DFT results

1. CuAlS$_2$ (copper aluminum disulfide) (P6$_3$mc): DFT (r2SCAN) mass per unit volume 3.91 g/cm3, cohesive energy 4.18 eV per atom [expt.: CuAlS2 (chalcopyrite, I-42d): density = 3.47 g/cm³]
2. NaSrFeIrO$_6$ (R3): r²SCAN+U mass per unit volume 6.49 g/cm3, energy relative to competing phases 2 meV atom⁻¹